Calculated properties

Q: What does HSE12s give for Al3Pt2 [P-3m1, no. 164]?
A: The near-Fermi-level density of states (DOS, window half-width ≈ 0.2 eV) is 0.152 states/eV per atom.

Q: What does WC give for Cd3Ga3Si2SbO14 [P321]?
A: The average electron effective mass is 0.28 m0.

Task: estimate the r²SCAN result for GeO8ScSiTa [I-4m2, no. 119] (+0.8% biaxial strain in the (001) plane).
Answer: volume 11.0 Å3/atom

Q: What does r²SCAN give for CSi3Sn4 [Amm2, no. 38] (-0.5% biaxial strain in the (001) plane)?
A: The near-Fermi-level density of states (DOS, window half-width ≈ 0.2 eV) is 0.078 states/eV per atom, the energy difference ΔE with respect to the unstrained lattice is 0.468 meV/atom and the mean biaxial stress (tension positive) is -0.577 GPa.